Calculated properties

## corundum (Al₂O₃), magnesium at the aluminum position, charge +1, spin 1, about C1 symmetry, nucleus: Al with 6 O at 1.83 to 1.99 Å, 6.6 Å from the atom with the most spin
r²SCAN on HSE06 geometries results
quadrupole coupling eQVzz/h of ²⁷Al: -2.59 MHz
net spin on the atom (in its Voronoi cell): -0.007 electrons

## reaction Cu(P(CH3)3)(Cp)* → Cu(cyclo[CCHCHCHCH])(P(CH3)3)* + H* on Al/Cu-terminated θ-CuAl2(101)
harmonic transition-state theory on rev-vdW-DF2 results
remark: this method missed its lab check on barriers
log10 of the backward rate constant in s⁻¹ (300 °C, per site at unit coverages): 1.7
log10 of the reaction probability per collision from the gas (300 °C): -0.1

## decomposition of the NH adsorbate to H and N adatoms on rhodium (100)
harmonic transition-state theory on RPBE//rev-vdW-DF2 results
log10 of the forward rate constant in s⁻¹ (200 °C): 0.3
log10 of the forward rate constant in s⁻¹ (300 °C): 2.6
log10 of the forward rate constant in s⁻¹ (400 °C): 4.3
log10 of the backward rate constant in s⁻¹ (300 °C, per site at unit coverages): 2.8

## the aqueous oxidation of the Ge-Si bond of GeH(SiH3)2-SiH3 (a cluster model of SiGe) by ClO⁻, 3 further explicit waters, etchant at 1 mol/L, multistep oxidation
ωB97M-V/C-PCM//B3LYP-D4 results
remark: this method missed its lab check; only the oxidant's O transfer was searched, and its Cl transfer may be much faster; ωB97M-V's barriers for Ge and SiGe are far above those from measured etch rates
Gibbs energy barrier at 25 °C (largest rise from the reactants or any minimum reached first): 50.8 kJ/mol
log10 of the Eyring rate per bond in s⁻¹ (25 °C, 1 mol/L of etchant): 3.9

## bare (110)-oriented Mo, band of the symmetric Mo-C stretch of CH3 bonded to three Mo (one mode per cell) at the reacting site before the step Me* + H* → CH4 (earlier: CH4 dissociates at a bond to H), 1.1 nm² surface cell
rev-vdW-DF2 results
remark: such values missed their lab check in r2SCAN+rVV10
harmonic wavenumber: 394 cm-1

## Si-O bond scission in Si(OSiH₃)(CH₃)₂-OSiH₃ (low-k OSG cluster model) by aqueous HF in the presence of HCl, associative mechanism, 3 additional explicit waters, preformed etchant complex at 1 mol/L
LC-ωPBE-D3(BJ)/SMD//B3LYP-D4 results
remark: this method missed its lab check
Gibbs energy of the reactant complex relative to the separated reactants (25 °C): 29.3 kJ/mol
Gibbs energy of the first transition state relative to the separated reactants (Si-F forms and 3 H transfers, 25 °C): 80.9 kJ/mol
Gibbs energy of the intermediate relative to the separated reactants (adduct, 25 °C): 73.7 kJ/mol
Gibbs energy of the product complex relative to the separated reactants (25 °C): 23.8 kJ/mol

## aqueous-phase oxidation of In(OH)₂(H₂O)-AsH₂ (a model cluster for InAs) with H₂O₂ at the In-As bond, multistep oxidation in 1 M etchant with 6 extra explicit solvent waters
ωB97M-V/C-PCM//B3LYP-D4 results
remark: this method missed its lab check; probably too high, as this functional overestimates saddles with a long O-O bond; includes the metal's uptake of water; the metal may hold too few waters
Gibbs energy of the second transition state relative to the separated reactants (As-O forms, In-As breaks, O-O breaks and H transfer, 25 °C): 77.2 kJ/mol

## C migration (inward) at NiAl(100) (Al termination), 1.5 C nm⁻², initial state: lowest-energy site ≤ 2.15 Å deep, final state: lowest-energy site 2.15–4.3 Å deep
rev-vdW-DF2 results
remark: not checked against measurements; a host atom moved far off its site; metastable, as a structure with a displaced host atom lies lower; not the effective barrier, as the route passes a lower minimum that would trap the atom
energy of the saddle point relative to the starting site (without zero-point energy): 0.70 eV

## TS2 for Si-C bond cleavage in Si(OH)F₂-CH₃ by H₃PO₄ in water, a cluster model of a low-k organosilicate, 3 further explicit waters, etchant at 1 mol/L, associative path; at this point: Si-C breaks and 2 H transfers
ωB97M-V/SMD//B3LYP-D4 results
Si-C Wiberg bond order (bond to the leaving group): 0.47
intrinsic atomic orbital charge on the central Si: 1.93 e
intrinsic atomic orbital charge on the leaving C: -0.88 e

## silanol-terminated SiO₂(101) in the α-cristobalite structure, αOH = 4.9 OH/nm² (single silanols only), reaction O-Fe(C5H5)* + H2O → O-Fe(OH)* + CpH (co-reactant's ligand exchange; following O-H* + FeCp2 → O-Fe(C5H5)* + CpH; the grafted Fe is bonded to one O and one OH of the surface), 1.63 nm² supercell
HSE06-D3(BJ)//r²SCAN+rVV10 results
remark: not checked against measurements
adsorption energy before reaction (negative if bound): -0.84 eV
reaction energy (from the separated reactants to the separated products): 0.56 eV
reaction energy (from the separated reactants to the separated products, at the best site found): 0.22 eV
reaction energy (from the separated reactants to the adsorbed products, before desorption): -0.24 eV
desorption energy of the gaseous product: 0.80 eV

## cation-deficient wurtzite ZnO with 2.08% of cation sites vacant to compensate Ge on 2.08% of cation sites, zero stress, one Zn₄₆GeO₄₈ special quasirandom structure (SQS), single-domain
r²SCAN+rVV10 results
remark: this method missed its lab check
piezoelectric constant d33: 13.2 pm/V
piezoelectric constant d31: -6.6 pm/V
piezoelectric constant d15: -14.8 pm/V
piezoelectric constant d33,f of a clamped film (along c): 6.33 pm/V

## BPSG oxide with atomic ratios B/Si = 3/14 and P/Si = 2/14 (simulation cell Si₂₈B₆P₄O₇₅), reaction Si-O + HCl → Si-Cl + H-O of one molecule with one Si-O bond, breaking one 1.61 Å bond, chosen for its low saddle-point energy, between an attacked Si with 4 O ligands and a leaving O linking 2 Si at an angle of 140°
r²SCAN+rVV10 results
remark: the glass is a bond-switching model; the attacked bond doesn't fully break
zero-point correction to the reaction energy (from the free gas and the empty glass): 0.07 eV